Sb3B5N8 in P3m1; PBE+D3(BJ); density: 4.709 g/cc; average nearest-neighbor distance: 1.783 Å; lattice parameter a: 2.754 Å; c: 28.54 Å; d_avg (Sb site to first-shell neighbours): 2.155 Å
NaAg2NbS4 in I-42m; DFT (LDA); density: 4.188 g/cc; average nearest-neighbor distance: 2.375 Å; lattice parameter a: 5.962 Å; c: 10.26 Å; average nearest-neighbor distance at the 4-coordinate Nb site: 2.275 Å
Nb4As3P in P1, P1 order with 38% unlike pairs; DFT-r2SCAN; density: 7.582 g/cc; average nearest-neighbor distance: 2.576 Å; lattice parameter a: 6.323 Å; length of lattice vector b: 6.859 Å; c: 7.668 Å
TiSiC2 in P3m1; DFT-PBEsol; density: 3.572 g/cc; average nearest-neighbor distance: 1.937 Å; lattice parameter a: 3.187 Å; c: 15.85 Å; average nearest-neighbor distance at the 4-coordinate Ti site: 2.003 Å
trigonal Se; DFT-PBEsol; density: 5.455 g/cc; average nearest-neighbor distance: 2.443 Å; lattice parameter a: 4.029 Å; c: 5.131 Å; average nearest-neighbor distance at the 2-coordinate Se site: 2.443 Å; vs measured: density 4.81 g/cm³ (gray (metallic), hexagonal, 293 K), a = 4.364, c = 4.959 Å (trigonal (A8))
cubic BaMoO3, +2% equibiaxial strain in (110); DFT-PBEsol; density: 7.046 g/cc; average nearest-neighbor distance: 2.176 Å; shortest center-to-vertex distance in the O coordination polyhedron: 2.012 Å; distance from oxygen to the furthest atom in its first coordination sphere: 2.048 Å; εzz (z normal to the (110) plane): -1.610 %; vs measured: unstrained BaMoO3 (perovskite type, Pm-3m): density 7.079 g/cm³ (X-ray cell volume)
Zn3HgSTe3 in P3m1; DFT-PBEsol; density: 6.176 g/cc; average nearest-neighbor distance: 2.546 Å; lattice parameter a: 4.240 Å; c: 14.02 Å; d_avg (Zn site to first-shell neighbours): 2.550 Å
Pb2CGe in P3m1; DFT-PBEsol; density: 8.491 g/cc; average nearest-neighbor distance: 2.427 Å; lattice parameter a: 4.044 Å; c: 27.57 Å; d_avg (Pb site to first-shell neighbours): 2.439 Å